r2SCAN on HSE06 geometries run on monoclinic HfO2 (P21/c), La_Hf–Lu_Hf, charge -1, spin 1/2, about C1 symmetry, nucleus: Hf with 7 O at 2.03 to 2.30 Å, 3.97 Å from the atom with the most spin (remark: this charge is never the stable one) finished: ∫(ρ↑ − ρ↓) dV over the atom's Voronoi cell = 0.005 electrons
HSE06 run on Si-I, Pt_Si–Sn_Si, charge +1, spin 1/2, about Cs symmetry, nucleus: Si with 4 Si at 2.35 to 2.36 Å, 3.77 Å from the atom with the most spin finished: ∫(ρ↑ − ρ↓) dV over the atom's Voronoi cell = 0.019 electrons, net s-electron spin within the atom's projector augmented-wave sphere = 0.001 electrons, net p-electron spin within the atom's projector augmented-wave sphere = 0.008 electrons, Nd↑ − Nd↓ in the atom's PAW sphere = 0.001 electrons
PBEsol on HSE06 geometries run on 4H-CSi, Be_Si–Ga_Si, 4H polytype, charge 0, spin 1/2, on the hexagonal site of Si and the hexagonal site of Si, about C1 symmetry, nucleus: Si with 4 C at 1.85 to 1.91 Å, 1.85 Å from the atom with the most spin (remark: not fully relaxed; probably depends on the cell's size) finished: ∫(ρ↑ − ρ↓) dV over the atom's Voronoi cell = 0.004 electrons
PBEsol on HSE06 geometries run on zinc-blende AsGa, O_As–Si_Ga, charge -1, spin 1/2, about Cs symmetry, nucleus: Si with 1 O at 1.60 Å and 3 As at 2.37 to 2.50 Å, part of the defect, 3.8 Å from the atom with the most spin (remark: this charge is never the stable one; not a gapped ground state in this method) finished: ∫(ρ↑ − ρ↓) dV over the atom's Voronoi cell = 0.003 electrons